Calculated properties

Q: What does r²SCAN give for RhRu2YB2 (Cmmm, No. 65)?
A: The E_form is -0.6 eV per atom.

Task: estimate the r2SCAN+rVV10 result for CuNaTeSe3 (P2_1/m, No. 11).
Answer: E_form -0.4 eV per atom

Task: estimate the r²SCAN result for Ta5Nb4Sn2 (P-1).
Answer: E_form 0.0 eV per atom

Task: estimate the r2SCAN+rVV10 result for GaLaSe2 (C2, No. 5).
Answer: E_form -1.6 eV per atom

Q: What does r²SCAN give for Cu7Pd5 (C2/m, No. 12)?
A: The E_form is -0.1 eV per atom.

Q: What does r2SCAN+rVV10 give for NaCu3TiTe4 (P-43m)?
A: The E_form is -0.5 eV per atom.

Q: What does r²SCAN give for PtZn5 (Cmmm)?
A: The E_form is -0.3 eV per atom.

Task: estimate the r²SCAN result for BeW4B3 (Pmm2, No. 25).
Answer: E_form -0.4 eV per atom

Q: What does r2SCAN+rVV10 give for Pu3ScTl3S8 (R-3m, No. 166)?
A: The E_form is -1.6 eV per atom.

Q: What does r2SCAN+rVV10 give for Ho4Po3S4 (C2/m, No. 12)?
A: The E_form is -1.9 eV per atom.

Q: What does r²SCAN give for Fe3Rh4Zn (R-3m)?
A: The E_form is -0.3 eV per atom.

Q: What does r²SCAN give for ScRu2Al (Imm2)?
A: The E_form is -0.6 eV per atom.

Q: What does r²SCAN give for ordered HfIn0.8Al0.2 (P4/mmm, No. 123)?
A: The E_form is -0.3 eV per atom.

Task: estimate the r²SCAN result for Ru5Y2B4 (Fmmm, No. 69).
Answer: E_form -0.5 eV per atom

Task: estimate the r²SCAN result for MgAu2F8 (I-4).
Answer: E_form -1.9 eV per atom

Task: estimate the r²SCAN result for Ga2Fe3W2 (R3m, No. 160).
Answer: E_form 0.2 eV per atom

Q: What does r²SCAN give for AgPd6Rh (C2/m, No. 12)?
A: The E_form is 0.0 eV per atom.

Q: What does r²SCAN give for Ru3MnZr4 (P4/mmm, No. 123)?
A: The E_form is -0.5 eV per atom.

Q: What does r²SCAN give for K3HF2 (Immm, No. 71)?
A: The E_form is -2.0 eV per atom.

Q: What does r2SCAN+U+rVV10 give for MnCu2Cs3Cl9 (P-3m1, No. 164)?
A: The E_form is -1.6 eV per atom.

Q: What does r2SCAN+rVV10 give for AuCsSiSe3 (C2/m, No. 12)?
A: The E_form is -0.8 eV per atom.

Q: What does r²SCAN give for BaCl2O6 (Fdd2, No. 43)?
A: The E_form is -0.9 eV per atom.
Experiment gives BaCl2O6 (phase not stated) a formation enthalpy of -181.7 kcal/mol (298 K).

Q: What does r2SCAN+rVV10 give for Cs3YSb2 (Ibam)?
A: The E_form is -0.8 eV per atom.

Task: estimate the r2SCAN+rVV10 result for BiCoLa3 (Pm-3m, No. 221).
Answer: E_form -0.5 eV per atom